DFT results

crystal, method, Al-C distance in the transition state (breaking bond) [Å], magnitude of the transition state's imaginary frequency (rigid slab) [cm-1], net Bader charge on the adsorbate in the transition state [e], zero-point correction to the forward barrier [eV]
reaction Al(CH3CH(CH2)CH3)(EtCp)* → Al(EtCp)* + CH3CH(CH2)CH3* on Al-terminated NiAl(100), rev-vdW-DF2, 3.59, 47, -3.33, -0.03